DFT results

clean m-ZrO₂(1̄11), etch step CH3Cl(g) → CH3 (on 1 O) + Cl (on 1 Zr) (CH3Cl breaking its C-Cl bond), 1.33 nm² surface cell by transition-state theory on RPBE//r2SCAN+rVV10 (remark: not checked against measurements) => log10 of the reaction rate per free site (s⁻¹) from the gas at 1 Torr and 25 °C -25.0, log10 of the reaction rate per free site (s⁻¹) from the gas at 1 Torr and 250 °C -13.5, log10 of the reaction rate per free site (s⁻¹) from the gas at 1 Torr and 600 °C -7.2
BN (F4̄3m), antisite N on the B sublattice, most stable configuration of each charge state by r2SCAN (remark: not checked against measurements) => P_min (q = +1, EF at VBM), lowest principal value of the elastic dipole tensor Pij (P > 0 for expansion) -3.6 eV, elastic dipole tensor, middle principal component, q = +1, EF at VBM, positive if the defect expands the lattice -3.6 eV, maximum principal elastic dipole, charge +1, EF − E_VBM = 0 (positive for expansion) 18.9 eV
gas-phase reaction NbOBr3 → NbOBr2 + Br by a collision-limit estimate on ωB97M(2)//PBE0-D3(BJ) (remark: not checked against measurements) => maximum possible log10 k∞ at 200 °C, k∞ in s⁻¹ -23.3, maximum possible log10 k∞ at 300 °C, k∞ in s⁻¹ -16.2, maximum possible log10 k∞ at 400 °C, k∞ in s⁻¹ -11.2
clean Cu(100), ordered monolayer of the phosphonic acid C8H19O3P (R-PO(OH)2 → RPO3H* + ½ H2, R = octyl), grafting density 3.94 molecules/nm², 1 per simulation cell by rev-vdW-DF2 (remark: this kind of calculation missed its lab check; such changes were mostly too negative) => work function shift relative to the uncoated surface -1.43 eV
a-InGaZnO₄ model prepared by cooling at 270 K/ps, Ga atom (neighbours O at 1.87, 1.88 and 1.91 Å; H at 1.52 Å; nearest metal Ga at 2.89 Å; 1.52 Å from the defect) at interstitial H (charge -1; as H on metal; nearest metals Ga at 1.5 Å, Zn at 2.5 Å, In at 2.6 Å, Zn at 2.9 Å and In at 3.3 Å) by LAK on r2SCAN geometries (remark: such values missed their lab check; a learned potential made the glass; usually not the lowest form at this charge) => ⁷¹Ga quadrupolar coupling constant C_Q -35.8 MHz, ηQ 0.54
unsupported 5-cation-layer HfO₂ (101) slab cleaved from the tetragonal P42/nmc phase, indexing cell 3.6 Å × 3.6 Å × 5.2 Å, H₂O uptake of 4 per 45 Å² per side by r2SCAN+rVV10 (remark: not checked against measurements; it may have no barrier to the lower form; some molecules are loosely bound and turn easily; sensitive to the arrangement of H; only metastable) => effective CN in cation plane 1, counted from the surface of higher vacuum energy 6.6, effective CN in cation plane 2, counted from the surface of higher vacuum energy 6.5, effective CN in cation plane 3, counted from the surface of higher vacuum energy 6.6, effective CN in cation plane 4, counted from the surface of higher vacuum energy 6.5, effective CN in cation plane 5, counted from the surface of higher vacuum energy 6.5
α-cristobalite SiO₂(101) surface with 4.9 single silanol groups per nm², O atom (in C2H8GaHfO3; bonded to Ga and Hf; accepting an H bond from O) of the adsorbed product of the step Hf-O-H* + GaMe3 → Hf-O-GaMe2* + CH4 (earlier: HfCl4 binds at O-H and loses Cl as HCl, then H2O replaces the grafted group's Cl with OH, releasing HCl (three times)), areal coverage of 0.61 per square nanometer by HSE06 ΔSCF on r2SCAN+rVV10 geometries (remark: not checked against measurements; the product may have lower forms) => EB(O 1s) − EB(O 1s of O bonded to 2 H in gas-phase H₂O) -4.18 eV
gaseous VOF⁻, anion of: fluorooxovanadium by ωB97M-V//ωB97X-D3(BJ) => spin multiplicity of the ground state 4
amorphous InGaZnO_x (In/Ga/Zn molar ratio 4/1/1), In atom (neighbours O at 2.05, 2.09, 2.14 and 2.20 Å; H at 1.85 Å; nearest metal In at 3.08 Å; 1.85 Å from the defect) at interstitial H (charge -1; as H on metal; nearest metals In at 1.9 Å, In at 2.1 Å, In at 2.9 Å, In at 3.0 Å and Zn at 3.4 Å) by HSE06 on r2SCAN geometries (remark: such values missed their lab check, which had only other elements; a learned potential made the glass; usually not the lowest form at this charge) => indium-115 quadrupolar coupling C_Q 254 MHz, ηQ 0.40
bare Cu(111) versus methylated amorphous SiO2 (a model of SiOCH), with 2.8 Si-CH3 and 1.4 OH per nm², initial uptake of RuO4 after the inhibitor trichloro(propyl)silane (100 Pa; a layer with a one-molecule gap in each cell wherever it stays), precursor at 10 Pa by transition-state theory on rev-vdW-DF2//r2SCAN+rVV10 (no better than guessing on published processes) (remark: this method missed its lab check on sticking probabilities; first steps on ideal surfaces, not a film's selectivity; one patch of a glass that a learned potential made; the slab may have a lower form; this approach missed its lab check on selectivity; uptake on Cu(111) may be too high; uptake on SiOCH may be too low) => log10 uptake rate on Cu(111) minus log10 uptake rate on SiOCH at 150 °C 13.8, log10 uptake rate on Cu(111) minus log10 uptake rate on SiOCH at 250 °C 11.9, log10 uptake rate on Cu(111) minus log10 uptake rate on SiOCH at 350 °C 10.6
Ge (Fd3̄m), under [111] uniaxial tensile stress by r2SCAN => deformation energy ΔE at 1% strain in tension 1.1 meV per atom, deformation energy ΔE at 2.5% strain in tension 6.8 meV per atom, deformation energy ΔE at 5% strain in tension 25.6 meV per atom, deformation energy ΔE at 7.5% strain in tension 54.8 meV per atom, deformation energy ΔE at 10% strain in tension 92.3 meV per atom, deformation energy ΔE at 12.5% strain in tension 136.4 meV per atom
amorphous Al2O3 with 7.2 OH per nm², reaction O-H* + AlMe2(OiPr) → O-AlMe(OiPr)* + CH4 (AlMe2(OiPr) = isopropoxodimethylaluminium) at a full inhibitor layer of (dimethylamino)trimethylsilane (bound by SiMe3(NMe2) + H* → SiC3H9* + C2H7N; 2.7 per nm²), less one molecule per cell,, 1.11 nm² cell, gas at 10 Pa by transition-state theory on ωB97M-V//r2SCAN+rVV10 (remark: not checked against measurements; one patch of a glass that a learned potential made; the slab has a lower form; with estimated vibrations) => log10 of the first-order rate constant for reaction of the adsorbed species, in s⁻¹, at 250 °C 6.7
rutile SnO2 (P42/mnm), Al on Sn's site next to Ta on Sn's site, charge 0 by r2SCAN (remark: such values missed their lab check) => mean initial-state O 1s binding energy shift of 2 atoms at 1.3 Å from the defect centre, relative to the pristine crystal 0.13 eV, mean initial-state O 1s binding energy shift of 2 atoms at 2.4 Å from the defect centre, relative to the pristine crystal -0.37 eV, mean initial-state O 1s binding energy shift of 2 atoms at 2.6 Å from the defect centre, relative to the pristine crystal 0.29 eV, mean initial-state O 1s binding energy shift of 2 atoms at 3.3 Å from the defect centre, relative to the pristine crystal -0.48 eV, mean initial-state O 1s binding energy shift of 2 atoms at 3.4 Å from the defect centre, relative to the pristine crystal 0.08 eV, mean initial-state O 1s binding energy shift of 2 atoms at 4.0 Å from the defect centre, relative to the pristine crystal 0.01 eV
CHCCHCCCHCO adsorbed on the Ru (101̄1) facet by rev-vdW-DF2 => q_Bader(ads) -1.53 e, adsorbate-induced work function change, one adsorbate per 0.93 nm² -0.58 eV, highest adsorbate normal-mode frequency (harmonic approximation) 3030 cm-1
aqueous conversion of [In(C6H5O7)(OH)(H2O)2]⁻ (distorted octahedral, singlet, ligand bound by 1 alcohol OH and 2 carboxyl O, protonated at coordinated alcohol O) to [In(C6H5O7)(OH)(H2O)]⁻ (trigonal bipyramidal, singlet, ligand bound by 1 alcohol O and 2 carboxyl O, protonated at carboxyl O), balanced by liquid water; ligand, in any protonation state: citrate by r2SCAN-D4/SMD//B3LYP-D4 with no outer waters (remark: not checked against measurements) => Gibbs energy change under standard-state conditions at 25 °C 17.0 kJ/mol
gaseous GeH(NMe2)2, name: bis(dimethylamido)hydridogermanium by binary-encounter-Bethe (BEB) theory on Hartree-Fock orbitals with an ωB97M-V threshold (remark: not checked against measurements) => electron-impact TICS at 50 eV 18.2 Å², electron-impact TICS at 70 eV 19.2 Å², electron-impact TICS at 100 eV 18.6 Å², electron-impact TICS at 200 eV 14.7 Å², electron-impact TICS at 500 eV 8.54 Å², electron-impact TICS at 1000 eV 5.16 Å²